First-principles data

Formula	System	Theory	Net spin on all the Al atoms [electrons]	Net spin on all the Ga atoms [electrons]	Net spin on all the O atoms [electrons]
alpha-aluminium oxide	Ga substituting for Al (GaAl), spin-1/2 center with charge +1 and roughly C1 symmetry	DD-PBE0 on HSE06 geometries	-0.03	0.00	1.02